Simulation summary

ZnHPO₄·H₂O [P-1, #2] | r²SCAN+rVV10 | elastic constant (C45) -8.7 GPa | elastic constant (C46) 1.5 GPa | elastic constant (C56) -1.9 GPa
BiO2 [Pnna] | r2SCAN | elastic constant (C44) 34.2 GPa | elastic constant (C55) 62.9 GPa | elastic constant (C66) 11.1 GPa